{"formula": "reaction Rh(cod)(Cp)* + O* → Rh(cyclo[CCHCHCHCH])(cod)* + OH* on Rh(211) precovered with 7.9 O per nm²", "case": "1.78 nm² cell, cod: 1,5-cyclooctadiene", "xc": "harmonic transition-state theory on rev-vdW-DF2", "remark": "this method missed its lab check on clean surfaces' barriers; the surface itself rearranges; the layer rearranges into a higher form than its reference, and a lower one may exist; an adsorbate's ring lies on the surface, and has nearly left its metal; may be too fast, as any rise to the separated fragments isn't counted", "200 °C forward rate constant per site at unit coverages, log10(k/s⁻¹)": 5.4, "300 °C forward rate constant per site at unit coverages, log10(k/s⁻¹)": 6.8, "400 °C forward rate constant per site at unit coverages, log10(k/s⁻¹)": 7.7}
{"formula": "MoOCl4* → MoOCl3* + Cl* on Mo(110) precovered with 14.3 Al/nm²", "case": "1.12 nm² cell", "xc": "harmonic transition-state theory on r2SCAN+rVV10//rev-vdW-DF2", "remark": "the same calculation in rev-vdW-DF2 missed its lab check on clean surfaces' barriers; it may split as it lands; may be too fast, as any rise to the separated fragments isn't counted", "log₁₀ of the forward rate constant kf (s⁻¹) at 200 °C": 8.0, "log₁₀ of the forward rate constant kf (s⁻¹) at 300 °C": 8.8, "log₁₀ of the forward rate constant kf (s⁻¹) at 400 °C": 9.3}
{"formula": "Ru(CH2CHCH2)2* + O* -> Ru(CH2CHCH2)* + CH2CHCH2O* on Ru (0001)", "xc": "harmonic transition-state theory on RPBE//rev-vdW-DF2", "remark": "the saddle is only one stage's, and another may be higher; a lower path, on which other bonds change too, may exist; the barrier may be far too high, as the path may not begin at the reactant's lowest pose; DFT didn't follow the whole path", "200 °C forward rate constant per site at unit coverages, log10(k/s⁻¹)": -7.4, "300 °C forward rate constant per site at unit coverages, log10(k/s⁻¹)": -3.7, "400 °C forward rate constant per site at unit coverages, log10(k/s⁻¹)": -1.0, "log₁₀(k_−1/s⁻¹), reverse step, per site with θ = 1 for each reacting adsorbate, T = 300 °C": -1.1}
{"formula": "N2H4* → NH2NH* + H* on Ir(211) precovered with 1.6 hfac nm⁻²", "case": "1.82 nm² cell, hfac: hexafluoroacetylacetonate", "xc": "harmonic transition-state theory on optB88-vdW//rev-vdW-DF2", "remark": "the same calculation in rev-vdW-DF2 missed its lab check on clean surfaces' barriers", "log₁₀ of the forward rate constant kf (s⁻¹) at 200 °C": 3.4, "log₁₀ of the forward rate constant kf (s⁻¹) at 300 °C": 5.1, "log₁₀ of the forward rate constant kf (s⁻¹) at 400 °C": 6.2, "log₁₀(k_−1/s⁻¹), reverse step, per site with θ = 1 for each reacting adsorbate, T = 300 °C": 3.9}
{"formula": "the reaction CoH(PF3)4* → Co(PF3)4* + H* on Si-terminated CoSi2(111) precovered with 6.1 Co per nm²", "case": "1.49 nm² cell", "xc": "harmonic transition-state theory on RPBE//rev-vdW-DF2", "remark": "an adsorbed state may be short-lived; the barrier may be far too high, as the path may not begin at the reactant's lowest pose; the program warned about an electronic state; only an estimate, as no saddle converged; may be too fast, as any rise to the separated fragments isn't counted; the reactant is unbound in this method, so this means little", "log₁₀ of the forward rate constant kf (s⁻¹) at 200 °C": -2.0, "log₁₀ of the forward rate constant kf (s⁻¹) at 300 °C": 0.3, "log₁₀ of the forward rate constant kf (s⁻¹) at 400 °C": 1.9}